First-principles data

[r²SCAN ΔSCF on r²SCAN+rVV10 geometries] SiO2 (amorphous, 4.1 surface F per nm²), C atom (in C4H8O; bonded to H, O and C, and to O of the surface) of reacted butanal (inserted into a surface Si-O bond), coverage 0.69 per nm² (remark: not checked against measurements; one small patch, and a learned potential made the glass; the surface is metastable, as it has a lower form; other products may be lower): core-level C 1s binding-energy shift (relative to C bonded to H, O and C in gaseous butanal) = 0.56 eV, initial-state part of the C 1s shift (relative to C bonded to H, O and C in gaseous butanal) = 1.84 eV, final-state (screening) part of the C 1s shift (relative to C bonded to H, O and C in gaseous butanal) = -1.28 eV